First-principles data

Within r2SCAN+rVV10, Sc/W co-doped tetragonal ZrO2 (P42/nmc) with 6.25% Sc and 3.12% W on the cation sites (stress-free, one quasi-random Zr29Sc2WO64 cell) (remark: not checked against measurements; the cell is held, and may deform if free) is found to have a mean optical permittivity of 5.11.

The reaction In* + 3 F* + Hdmae(g) → In vacancy + InF2(dmae)(g) + HF(g) (dmae = 2-dimethylaminoethoxide) at a top In atom (originally bonded to 6 F) on (01-12) facet of InF3 (1.17 nm² cell) was studied in RPBE//r2SCAN+rVV10 (remark: r2SCAN+rVV10 missed its lab check on which materials etch), where its overall reaction energy per atom removed equals 2.84 eV.

Within r2SCAN, Te-site F next to a vacancy on the Cd sublattice (F_Te–V_Cd) in zinc-blende cadmium telluride (in its lowest form at each charge) (remark: not checked against measurements) is found to have a lowest principal value of the elastic dipole (positive if it expands the crystal) (charge -1, Fermi level at the valence band top) of -10.4 eV, a middle principal value of the elastic dipole (positive if it expands the crystal) (charge -1, Fermi level at the valence band top) of -6.6 eV and a highest principal value of the elastic dipole (positive if it expands the crystal) (charge -1, Fermi level at the valence band top) of -6.1 eV.

Within harmonic transition-state theory on r2SCAN+rVV10//rev-vdW-DF2, the reaction Mo(C6H6)* → Mo(cyclo[CCHCHCHCHCH])* + H* on Mo/Si-terminated tetragonal MoSi2(110) (remark: the same calculation in rev-vdW-DF2 missed its lab check on barriers) is found to have a log10 of the forward rate constant in s⁻¹ (200 °C) of 2.0, a log10 of the forward rate constant in s⁻¹ (300 °C) of 3.8, a log10 of the forward rate constant in s⁻¹ (400 °C) of 5.0 and a log10 of the backward rate constant in s⁻¹ (300 °C, per site at unit coverages) of 7.9.

gaseous MnH2 (name: manganese dihydride) was studied in binary-encounter-Bethe (BEB) theory on G0W0 levels//ωB97X-D3(BJ) (remark: not checked against measurements), where its total electron-impact ionization cross section at 10 eV equals 0.0371 Å², its total electron-impact ionization cross section at 12 eV equals 0.501 Å², its total electron-impact ionization cross section at 15 eV equals 1.38 Å², its total electron-impact ionization cross section at 20 eV equals 2.62 Å², its total electron-impact ionization cross section at 30 eV equals 3.99 Å² and its total electron-impact ionization cross section at 50 eV equals 4.83 Å².

Within rev-vdW-DF2, the reaction Ni(dmap)2* → Ni(dmap)* + dmap* on Al-terminated NiAl(100) (dmap: 1-dimethylamino-2-propoxide) (remark: this method missed its lab check) is found to have an energy of the transition state relative to the gas-phase reactant of -5.59 eV.

Within rev-vdW-DF2, the reaction SiH2Cl2* → SiHCl2* + H* on Ru/Si-terminated CsCl-type RuSi(110) with 6.2 CO per nm² preadsorbed (0.97 nm² cell) (remark: this method missed its lab check on clean surfaces' barriers) is found to have an activation barrier from the adsorbed reactant of 0.65 eV, a reverse activation barrier from the separately adsorbed products of 0.95 eV, an energy of the transition state relative to the gas-phase reactant of -0.48 eV and an energy of the transition state less that on the clean surface, both relative to the gas of 0.92 eV.

the reaction Ru(tmm)(CO)3* → Ru(CH2C(CH)CH2)(CO)3* + H* on Al-terminated RuAl(100) precovered with 6.2 CH3 per nm² (1.61 nm² cell, tmm: trimethylenemethane) was studied in harmonic transition-state theory on rev-vdW-DF2 (remark: this method missed its lab check on clean surfaces' barriers; the barrier may be too high, as the path starts above the reactants' lowest state; the barrier may be too low, as DFT didn't follow the whole path; may be too fast, as any rise to the separated fragments isn't counted), where its log10 of the forward rate constant in s⁻¹ (200 °C) equals -3.8, its log10 of the forward rate constant in s⁻¹ (300 °C) equals -0.8, its log10 of the forward rate constant in s⁻¹ (400 °C) equals 1.3 and its log10 of the reaction probability per collision from the gas (300 °C, if the layer doesn't block it) equals -13.6.

Within rev-vdW-DF2, fluorine-assisted abstraction SiH4* + F* → SiH3* + HF* on Ru(0001) precovered with 11.8 F per nm² (1.02 nm² cell) (remark: not checked against measurements; an adsorbed state may be short-lived) is found to have a reaction energy (each species adsorbed separately) of -1.12 eV.

interstitial nitrogen near the interface between amorphous SiO2 and the underlying amorphous InGaZnO4 (1.8 Å into the amorphous InGaZnO4 from interface 2, bonded to 1 Ga + 2 O at charge +3, bonded to 1 In + 1 O + 1 Si + 1 Zn at charge -1) was studied in HISS (remark: one site in one model; not converged with the cell's size; the same calculation in HSE06 missed its lab check), where its transition level above valence band of amorphous InGaZnO4 (+3/+2) equals 1.49 eV and its transition level above valence band of amorphous InGaZnO4 (+2/+1) equals 2.19 eV.

The reaction Sr(NMe2)* + F* + Ga(NMe2)3(g) → Sr(NMe2)2* + GaF(NMe2)2(g) at a top Sr atom (originally bonded to 7 F) on SrF2(111) (1.29 nm² cell) was studied in RPBE//r2SCAN+rVV10 (remark: not checked against measurements), where its reaction energy of the ligand's uptake equals 1.80 eV.

Within PBEsol ΔSCF on r2SCAN+rVV10 geometries, a W atom (bonded to 6 F, and to F of the surface) of intact adsorbed WF6 on AlN(0001) with 0.75 F per top-layer Al atom (coverage 1.00 per nm²) (remark: its lab check passed, but had no case like this; the slab has an unscreened polarization field; the slab's own field lowers the top's lines by roughly 0.55 eV against the substrate's; its calibration, in a metal, may not carry over; a bond of the surface opens; less sure, as electrons probably drifted into a level that the hole pulls down; functionals disagree widely; less sure for a transition metal in a compound) is found to have a core-level W 4f7/2 binding energy (from the vacuum level of the adsorbate-free surface, calibrated to one measured line) of 44.22 eV.

S hopping between interstitial positions in titanium monosilicide (TiSi) (space group Pnma) (in the fastest direction, along [010], under 1 bar each of H2S and H2, as if the solution stayed dilute and no compound formed) was studied in r2SCAN + harmonic transition-state theory (remark: not checked against measurements), where its log10 of the permeability in atoms/(m s) (100 °C) equals -44.0, its log10 of the permeability in atoms/(m s) (400 °C) equals -15.7 and its log10 of the permeability in atoms/(m s) (800 °C) equals -2.5.

The reaction GeCl4(g) → GeCl3* + Cl* (dissociative adsorption; GeCl3 goes to the Sn atom and Cl to the Ge atom) at neighbouring atoms of two dimers in one row (bare Ge and bare Sn) on H-terminated Ge(001)-(2×1) except at the reaction site (2.56 nm² cell) was studied in HSE06-D3(BJ)//r2SCAN+rVV10 (remark: not checked against measurements), where its adsorption energy before reaction (negative if bound) equals -0.67 eV and its reaction energy (from the separated reactants to the product) equals -2.64 eV.

Within r2SCAN, an In atom (with a share of the trapped electrons; neighbours O at 2.14, 2.20, 2.23 and 2.23 Å; nearest metal Zn at 2.58 Å; 1.97 Å from the defect) at an O vacancy with one H 3.0 Å away (charge -1; as H on metal; the missing O was bonded to 1 In, 1 Ga and 1 Zn; the metals nearest to the vacant site are Zn at 1.6 Å, In at 2.0 Å, Ga at 2.5 Å, Zn at 3.1 Å and Zn at 3.5 Å) in amorphous InGaZnO4 generated with a cooling rate of 270 K/ps (remark: such values missed their lab check, which had only other elements; a learned potential made the glass; it may ionize in a larger cell; metals trap two of the electrons, and in HSE06 such forms are almost never as stable as charge +1; includes a lasting rearrangement of the glass) is found to have a quadrupole coupling C_Q of ¹¹⁵In of 365 MHz and a field-gradient asymmetry η of 0.61.

interstitial H near the interface of HfO2/SiO2 on Si0.5Ge0.5(001) strained to Si (1.3 Å into the amorphous SiO2 from interface 1, the upper (001) face of Si0.5Ge0.5 against SiO2, bonded to 1 Si at charge +1, bonded to 1 Si at charge -1) was studied in HISS (remark: one site in one model; one charge is only metastable; its rebonding leaves an atom further out short of a bond; the same calculation in HSE06 missed its lab check), where its transition level above valence band of Si0.5Ge0.5 (0/-1) equals -0.09 eV.